Y3MnAl3Ge2 [P-62m], (10-10) surface, 6.0 Å film by GGA-PBEsol (remark: not the ground state) -> surface energy per unit area 1.47 J/m²
Sc4Pd2NiZn [R-3m], (11-20) surface, 6.9 Å film by GGA-PBEsol -> surface energy per unit area 1.36 J/m²
Sr2Ga2Ge [C2/m, #12], (001) surface, thickness t = 10.5 Å by r2SCAN+D3(BJ)-ATM (remark: doubtful: it includes the strain energy of another functional's geometry) -> surface energy per unit area 0.79 J/m²
Na5InS4 [P21/m, #11], (100) surface, thickness t = 13.4 Å by HSE -> surface energy per unit area 0.40 J/m²
ilmenite-type ZnSnO3 [R-3], (11-20) surface, 5.3 Å film by MACE-MPA-0 (machine-learned potential) -> surface energy per unit area 1.00 J/m²
geikielite (magnesium titanate) [R-3, #148], (10-11) surface, thickness t = 4.2 Å by HISS (remark: doubtful: it includes the strain energy of another functional's geometry) -> surface energy per unit area 1.24 J/m²
BaN3Cl [P21/m], (010) surface, 8.9 Å film by GGA-PBEsol -> surface energy per unit area 0.33 J/m²
Nb2VMo [Fm-3m, #225], (110) surface, thickness t = 4.5 Å by GGA-PBEsol -> surface energy per unit area 2.64 J/m²
Ti4IrRh [P4/mmm, #123], (101) surface, thickness t = 8.7 Å by PET-OMAD-S (machine-learned potential) -> surface energy per unit area 2.36 J/m²
Au6Cu5 [Immm, #71], (001) surface, thickness t = 11.8 Å by EAM (force field) -> surface energy per unit area 1.34 J/m²
CsCl-type SmTl, (110) surface, thickness t = 13.7 Å by GGA-PBEsol -> surface energy per unit area 0.70 J/m²
TiAuZn2 [F-43m, #216], (110) surface, thickness t = 6.6 Å by GGA-PBEsol -> surface energy per unit area 1.49 J/m²
Ta8Nb3 [C2/m, #12], (110) surface, thickness t = 8.9 Å by r²SCAN -> surface energy per unit area 2.68 J/m²
Hf5CN4 [I4/mmm, #139], (001) surface, thickness t = 11.3 Å by HSE (remark: doubtful: it includes the strain energy of another functional's geometry) -> surface energy per unit area 1.72 J/m²
Y3PtZn3Si2 [P-62m], (10-10) surface, 11.7 Å film by r2SCAN+D3(BJ)-ATM -> surface energy per unit area 1.63 J/m²
Fe3CoNi [P4mm, #99], (110) surface, thickness t = 3.5 Å by EAM (force field) -> surface energy per unit area 1.73 J/m²
In2S3 [R-3c], (11-20) surface, 9.9 Å film by optPBE-vdW -> surface energy per unit area 0.59 J/m²
Sc6Ir5Pt [Cmmm, #65], (010) surface, thickness t = 13.3 Å by r²SCAN -> surface energy per unit area 2.08 J/m²
Pt2GeSi2 [P21/m, #11], (010) surface, thickness t = 5.4 Å by TM (remark: doubtful: it includes the strain energy of another functional's geometry) -> surface energy per unit area 1.54 J/m²
Fe3Ir [R-3m], (0001) surface, 4.3 Å film by SevenNet-l3i5 (machine-learned potential) -> surface energy per unit area 1.69 J/m²
TlI3 (thallium triiodide) [Pnma, #62], (010) surface, thickness t = 12.4 Å by PET-OMAD-S (machine-learned potential) -> surface energy per unit area 0.06 J/m²
Au3Cu2 [C2/m, #12], (001) surface, thickness t = 4.5 Å by r2SCAN+SOC (remark: doubtful: it includes the strain energy of another functional's geometry) -> surface energy per unit area 1.30 J/m²; vs expt.: Cu0.4Au0.6 (alloy): mean surface energy = 0.91 J/m² (1123 K)
orthorhombic BVO, (010) surface, thickness t = 17.8 Å by MACE-MPA-0 (machine-learned potential) -> surface energy per unit area 0.24 J/m²
Sr2InSn [Fm-3m], (110) surface, 5.6 Å film by HSE (remark: doubtful: it includes the strain energy of another functional's geometry) -> surface energy per unit area 0.50 J/m²